First-principles data

DFT-HSE06 predicts that H_i near the m-ZrO2(001)/a-SiO2 interface (0.7 Å into the amorphous SiO2 from interface 1, bonded to 1 O at charge +1, bonded to 1 Si at charge -1) (remark: one site in one model; a metastable level; this method missed its lab check) has a (0/-1) charge transition level above the VBM of monoclinic ZrO2 of 2.19 eV, a (0/-1) charge transition level below the CBM of monoclinic ZrO2 of 3.02 eV, a Fermi level above the amorphous SiO2 VBM at which charge states 0 and -1 have equal formation energy of 2.72 eV and a conduction band minimum of amorphous SiO2 minus the (0/-1) charge transition level of 4.75 eV.